Simulation summary

Within r2SCAN, of the electrons alone, at long wavelengths, Rb2UZrO6 [P4mm] is found to have a refractive index of 2.178 and a birefringence of 0.046. Within the Bethe-Salpeter equation (on r2SCAN's bands), MgSnO3 (magnesium metastannate) [R3c, No. 161] is found to have a binding energy of the lowest singlet exciton by the Bethe-Salpeter equation of 0.327 eV, a height of the first bright exciton above the lowest singlet of 0.000 meV and a total oscillator strength of the first bright exciton of 0.50 per nm³. Rb2K2I [P4/mmm, No. 123] was studied in r2SCAN+rVV10, where its volume equals 68 Å³ per atom. Within r2SCAN+rVV10, from the Fermi surface, TiW2NiB3 [C2/m] is found to have a mean plasma frequency of 3.19 eV. Within r²SCAN, SrAgCd [Imm2, No. 44] is found to have a magnetic moment of 0.0 μB per atom. BiI2Br [C2/m, No. 12] was studied in r2SCAN+D4, where its magnetic moment equals 0.0 μB per atom. CsBiCdCl6 [P312, No. 149] was studied in HSE06, where its theoretical least direct gap equals 5.11 eV. Al2SeS2 [I4_1md, No. 109] was studied in HSE06+D3, where its formation energy equals -1.1 eV per atom.